At the PBEsol level, Rb2Cd2SSe2 [C2/m] shows an elastic Debye temperature of 156.1 K. According to HSE06, monoclinic K4CuAgSb2 (potassium copper silver antimonide) [C2/m] has an elastic Debye temperature of 167.8 K. At the SevenNet-0 (machine-learned potential) level, orthorhombic Ta2NbHfO8 (tantalum niobium hafnium oxide) [Pmmm] shows an elastic Debye temperature of 376.6 K. According to r2SCAN, tetragonal GaSn2As (gallium tin arsenide) [I-42d] has an elastic Debye temperature of 252.2 K. According to PBEsol, RaPo3 [P4/mbm] has an elastic Debye temperature of 141.1 K. At the PBEsol level, monoclinic intermetallic V6Mo2Mn [C2/m] shows an elastic Debye temperature of 405.1 K. At the PBEsol level, rhombohedral GaAlS3 (gallium aluminum sulfide) [R3c] shows an elastic Debye temperature of 454.6 K. According to PBEsol, trigonal NaKPH [P3m1] has an elastic Debye temperature of 274.7 K. According to r2SCAN, V2MoMn [Pmma] has an elastic Debye temperature of 504.6 K. At the PBEsol level, tetragonal intermetallic Sc2AgGa [P4/mmm] shows an elastic Debye temperature of 322.1 K. At the SevenNet-0+D3(BJ) (machine-learned potential) level, monoclinic ZnMgSiO4 [P2/m] shows an elastic Debye temperature of 641.8 K. According to PBEsol, orthorhombic intermetallic MgPd6Zn5 [Cmmm] has an elastic Debye temperature of 340.4 K. According to PBEsol, orthorhombic intermetallic Ti5MoMn6 [Immm] has an elastic Debye temperature of 500.9 K. At the HSE06 level, triclinic CdZnHgSSe2 [P1] shows an elastic Debye temperature of 208.3 K. According to HSE06, tetragonal Ti2PtGe2 (titanium platinum germanide) [P4/mbm] has an elastic Debye temperature of 392.1 K. According to PBEsol, orthorhombic Sr2Rh3Sb4 (strontium rhodium antimonide) [Fmmm] has an elastic Debye temperature of 253.5 K.